Calculations on S_O in monoclinic HfO₂ (charge +4, on the O site with 3 Hf at 2.04 to 2.14 Å, atom: S with 2 O at 1.63 to 1.68 Å and 4 Hf at 2.51 to 3.25 Å, part of the defect) with r²SCAN ΔSCF (remark: such values missed their lab check, which had only other elements; metastable, as the same atoms form a lower defect) yield a S 2p binding energy minus that of sulfur substituting for oxygen in charge state 0 of 6.00 eV, a S 2p initial-state CLS vs. S_O (q = 0) of 5.81 eV and a final-state contribution to the S 2p core-level shift relative to S on the O site in charge state 0 of 0.19 eV. With r²SCAN ΔSCF, we obtain for C_Ge–S_Ge in Ge-I (at the measured lattice, charge 0, atom: S with 3 Ge at 2.40 Å, part of the defect) (remark: such values missed their lab check, which had only other elements; one k-point can split like atoms by about 0.3 eV) a S 2p binding energy minus that of sulfur substituting for germanium in charge state 0 of 0.25 eV, a S 2p initial-state CLS vs. S_Ge (q = 0) of 0.17 eV and a final-state contribution to the S 2p core-level shift relative to S on the Ge site in charge state 0 of 0.08 eV. Calculations on S on C's site next to interstitial N in 4H-SiC (P63mc) (4H polytype, charge -1, on the C site with 4 Si at 1.88 to 1.90 Å, atom: S with 4 Si at 2.08 to 2.28 Å and 1 N at 2.36 Å, part of the defect) with HSE06 ΔSCF on r²SCAN geometries (remark: such values missed their lab check, which had only other elements) yield a S 2p binding energy minus that of sulfur substituting for carbon in charge state +2 of -2.23 eV. Calculations on Au_Zn in zinc-blende ZnS (F-43m, No. 216) (charge -1, atom: S with 3 Zn at 2.28 Å and 1 Au at 2.48 Å, 2.5 Å from the defect) with PBEsol ΔSCF on r²SCAN geometries (remark: such values missed their lab check, which had only other elements) yield a S 2p core-electron binding energy shift (ΔCEBE) relative to the pristine lattice of -0.70 eV.